DFT results

Task: estimate the r2SCAN+U, with Eu²⁺ and U = 5 eV result for Eu2SiSe4 (P21).
Answer: energy position of the first unoccupied 4f state from r²SCAN+U 10.0 eV and position of the highest occupied 4f level (r2SCAN+U) -0.1 eV

Task: estimate the r2SCAN+U, with Eu²⁺ and U = 5 eV result for Li2EuSiO4 (I-42m, tetragonal).
Answer: energy position of the first unoccupied 4f state from r²SCAN+U 12.9 eV and position of the highest occupied 4f level (r2SCAN+U) 2.6 eV

Task: estimate the r2SCAN+U, with Eu²⁺ and U = 5 eV result for SrEuSe2 (P-3m1, trigonal).
Answer: energy position of the first unoccupied 4f state from r²SCAN+U 9.9 eV and position of the highest occupied 4f level (r2SCAN+U) -0.5 eV

Task: estimate the r2SCAN+U, with Eu²⁺ and U = 5 eV result for Ag2EuSiSe4 (I222, orthorhombic).
Answer: energy position of the first unoccupied 4f state from r²SCAN+U 8.4 eV and position of the highest occupied 4f level (r2SCAN+U) -2.1 eV

Task: estimate the r2SCAN+U, with Eu²⁺ and U = 5 eV result for aragonite-type europium(II) carbonate.
Answer: energy position of the first unoccupied 4f state from r²SCAN+U 13.0 eV and position of the highest occupied 4f level (r2SCAN+U) 2.3 eV

Task: estimate the r2SCAN+U, with Eu²⁺ and U = 5 eV result for EuBe3O4 (P-62c, hexagonal).
Answer: energy position of the first unoccupied 4f state from r²SCAN+U 12.6 eV and position of the highest occupied 4f level (r2SCAN+U) 1.9 eV

Q: What does r2SCAN+U, with Eu²⁺ and U = 5 eV give for EuHfO3 (Imma)?
A: The energy position of the first unoccupied 4f state from r²SCAN+U is 13.0 eV and the position of the highest occupied 4f level (r2SCAN+U) is 2.2 eV.

Task: estimate the r2SCAN+U, with Eu²⁺ and U = 5 eV result for EuZrSe3 (Pnma).
Answer: energy position of the first unoccupied 4f state from r²SCAN+U 9.5 eV and position of the highest occupied 4f level (r2SCAN+U) -0.8 eV

Task: estimate the r2SCAN+U, with Eu²⁺ and U = 5 eV result for Li2EuSiSe4 (I-42m).
Answer: energy position of the first unoccupied 4f state from r²SCAN+U 9.9 eV and position of the highest occupied 4f level (r2SCAN+U) -0.5 eV

Q: What does r2SCAN+U, with Eu²⁺ and U = 5 eV give for Eu2SF2 (P-3m1, trigonal)?
A: The energy position of the first unoccupied 4f state from r²SCAN+U is 11.8 eV and the position of the highest occupied 4f level (r2SCAN+U) is 1.4 eV.

Task: estimate the r2SCAN+U, with Eu²⁺ and U = 5 eV result for EuGaAlS4 (Ama2, orthorhombic).
Answer: energy position of the first unoccupied 4f state from r²SCAN+U 11.1 eV and position of the highest occupied 4f level (r2SCAN+U) 0.5 eV

Q: What does r2SCAN+U, with Eu²⁺ and U = 5 eV give for EuGaPO4 (P21/m, monoclinic)?
A: The energy position of the first unoccupied 4f state from r²SCAN+U is 11.9 eV and the position of the highest occupied 4f level (r2SCAN+U) is 1.2 eV.

Q: What does r2SCAN+U, with Eu²⁺ and U = 5 eV give for Eu2SiS4 (P21)?
A: The energy position of the first unoccupied 4f state from r²SCAN+U is 10.7 eV and the position of the highest occupied 4f level (r2SCAN+U) is 0.5 eV.

Q: What does r2SCAN+U, with Eu²⁺ and U = 5 eV give for europium diselenide (I4/mcm, tetragonal)?
A: The energy position of the first unoccupied 4f state from r²SCAN+U is 8.9 eV and the position of the highest occupied 4f level (r2SCAN+U) is -1.3 eV.

Task: estimate the r2SCAN+U, with Eu²⁺ and U = 5 eV result for SrEu2Cl6 (P-3, trigonal).
Answer: energy position of the first unoccupied 4f state from r²SCAN+U 12.2 eV and position of the highest occupied 4f level (r2SCAN+U) 1.7 eV

Q: What does r2SCAN+U, with Eu²⁺ and U = 5 eV give for EuAl2H8 (I4/m, tetragonal)?
A: The energy position of the first unoccupied 4f state from r²SCAN+U is 11.7 eV and the position of the highest occupied 4f level (r2SCAN+U) is 1.1 eV.

Task: estimate the r2SCAN+U, with Eu²⁺ and U = 5 eV result for Li2EuSiS4 (I-42m, tetragonal).
Answer: energy position of the first unoccupied 4f state from r²SCAN+U 10.7 eV and position of the highest occupied 4f level (r2SCAN+U) 0.1 eV

Q: What does r2SCAN+U, with Eu²⁺ and U = 5 eV give for Eu2H2(BH4)Br (Pmm2, orthorhombic)?
A: The energy position of the first unoccupied 4f state from r²SCAN+U is 11.3 eV and the position of the highest occupied 4f level (r2SCAN+U) is 0.9 eV.

Task: estimate the r2SCAN+U, with Eu²⁺ and U = 5 eV result for EuBe3Al2O7 (P3m1).
Answer: energy position of the first unoccupied 4f state from r²SCAN+U 12.4 eV and position of the highest occupied 4f level (r2SCAN+U) 1.8 eV

Task: estimate the r2SCAN+U, with Eu²⁺ and U = 5 eV result for CaEuO2 (R-3m, rhombohedral).
Answer: energy position of the first unoccupied 4f state from r²SCAN+U 12.7 eV and position of the highest occupied 4f level (r2SCAN+U) 2.4 eV

Task: estimate the r2SCAN+U, with Eu²⁺ and U = 5 eV result for SrEu(CO3)2 (Pm, monoclinic).
Answer: energy position of the first unoccupied 4f state from r²SCAN+U 12.9 eV and position of the highest occupied 4f level (r2SCAN+U) 2.1 eV

Task: estimate the r2SCAN+U, with Eu²⁺ and U = 5 eV result for EuMgHF3 (Cmc21, orthorhombic).
Answer: energy position of the first unoccupied 4f state from r²SCAN+U 12.5 eV and position of the highest occupied 4f level (r2SCAN+U) 1.9 eV

Task: estimate the r2SCAN+U, with Eu²⁺ and U = 5 eV result for Eu2BN2I (C2/m).
Answer: energy position of the first unoccupied 4f state from r²SCAN+U 11.2 eV and position of the highest occupied 4f level (r2SCAN+U) 0.9 eV

Q: What does r2SCAN+U, with Eu²⁺ and U = 5 eV give for EuInBS3 (P-6, hexagonal)?
A: The energy position of the first unoccupied 4f state from r²SCAN+U is 9.6 eV and the position of the highest occupied 4f level (r2SCAN+U) is -0.8 eV.